Computed values

a 6-layer stack of WSe2 in AbA BcB CaC BcB CaC AbA stacking (sites lettered from the bottom, anions in capitals) was studied in rev-vdW-DF2 (remark: not checked against measurements; sensitive to the choice of valence shells), where its per-interface interlayer cohesive energy equals 22.49 meV Å⁻².
Within optB86b-vdW, a parallel-oriented bilayer of GaSe-type AlTe sliding with AbbA BccB as the initial and AbbA CaaC as the final stacking (anion positions in capital letters, lowest atomic plane first) (remark: not checked against measurements; sensitive to the choice of valence shells) is found to have an interlayer binding energy of 18.09 meV Å⁻², a sliding activation barrier Ea of 18.50 meV per unit cell, an area-normalised energy barrier to interlayer sliding of 1.283 meV Å⁻² and a critical shear stress for interlayer sliding of 275 MPa.